Simulation summary

r²SCAN gives a (011) slab of CsHSi2O5 (Pnma, orthorhombic) (terminated by half a plane of H over O, from the bulk band edges) an electron affinity of 0.82 eV.
HSE06 gives a (110) slab of Ag2In2Te3S (C2, monoclinic) (terminated by Te over In, from the bulk band edges) an electron affinity of 4.49 eV.
r²SCAN predicts that a (010) slab of orthorhombic CaZrO3 (terminated by CaO over O, from the bulk band edges) has an electron affinity of 0.42 eV.
r²SCAN predicts that a (101) slab of Li2SnS3 (C2/c, monoclinic) (terminated by Li2SnS3 over Li2SnS3, from the bulk band edges) has an electron affinity of 4.28 eV.
HSE06 gives a (110) slab of FeSi64 (P-43m, cubic) (terminated by 16 Si over 16 Si and FeSi16, from the bulk band edges) an electron affinity of 4.40 eV.
HSE06 predicts that the (100) surface of K2(OH)Br (P21/m) (ending in O over 2 K, from the bulk band edges) has an electron affinity of 0.47 eV.
HSE06 gives a (011) slab of SrAu2SnS4 (I222, orthorhombic) (terminated by half a plane of Sr over S, from the bulk band edges) an electron affinity of 3.17 eV.
HSE06 gives the (0001) surface of K4HgAs2 (R-3m) (ending in K over As, from the bulk band edges) an electron affinity of 1.35 eV.
r²SCAN+rVV10 predicts that a (100) slab of Cs3AlP2 (P2_1/c, monoclinic) (terminated by Cs over Cs and Cs, from the bulk band edges) has an electron affinity of 0.45 eV.
HSE06 gives a (111) slab of pyrite-type PtAs2 (terminated by 3 As over As, from the bulk band edges) an electron affinity of 4.66 eV.
r²SCAN gives a (010) slab of Mg2PdO4 (Cmmm, orthorhombic) (terminated by PdO2 over O, from the bulk band edges) an electron affinity of 5.01 eV.
r²SCAN gives a (010) slab of LaCuTeS (P2_1/c, monoclinic) (terminated by S over Cu, from the bulk band edges) an electron affinity of 4.47 eV.
HSE06 predicts that the (101) surface of BeP2 (P41212) (ending in BeP over P, from the bulk band edges) has an electron affinity of 3.99 eV.
r²SCAN+rVV10 gives a (100) slab of Sr3AlSb3 (Cmce, orthorhombic) (terminated by 2 Sr over 2 Sb, from the bulk band edges) an electron affinity of 2.96 eV.
HSE06 predicts that a (001) slab of C6H6CdN8O4 (C2/c, monoclinic) (terminated by O (out of CO2N2) over CON2 (out of CO2N2), H, CNH, NH, CdC2, NH, CNH, H and CO2N2, from the bulk band edges) has an electron affinity of 2.79 eV.
HSE06 predicts that a (010) slab of VB2O4 (C2/c, monoclinic) (terminated by VO2 over 2 B, from the bulk band edges) has an electron affinity of 0.37 eV.
r²SCAN+U gives a (10-12) slab of SrCaVF6 (P-31c, trigonal) (terminated by 2 F over F, from the bulk band edges) an electron affinity of 1.44 eV.
HSE06 gives a (110) slab of BaSr3Bi2O (I4mm, tetragonal) (terminated by half a plane of Sr over BaSrBi2O, from the bulk band edges) an electron affinity of 1.31 eV.
r²SCAN+U+rVV10 gives a (100) slab of Mn(H2PO4)2·2H2O (P2_1/c, monoclinic) (terminated by half a plane of O over H, from the bulk band edges) an electron affinity of 2.57 eV.
HSE06 predicts that the (010) surface of Co3Cr4(PO4)6 (P-1) (ending in CrO3 over P, from the bulk band edges) has an electron affinity of 3.57 eV.
r²SCAN+U gives a (001) slab of α-NiMoO4 (C2/m, monoclinic) (terminated by O (out of 3 O) over Mo, from the bulk band edges) an electron affinity of 5.04 eV.
HSE06 gives a (100) slab of luzonite-type In0.25Ga0.75As (terminated by half a plane of Ga over 2 As, from the bulk band edges) an electron affinity of 4.00 eV.
r²SCAN+rVV10 predicts that a (010) slab of NbS2Cl2 (C2/m, monoclinic) (terminated by 2 Cl over Nb, from the bulk band edges) has an electron affinity of 4.82 eV.
HSE06 gives a (11-1) slab of C12H12CdI2N6 (P-1, triclinic) (terminated by 2 H over 2 H and C2I, from the bulk band edges) an electron affinity of 3.91 eV.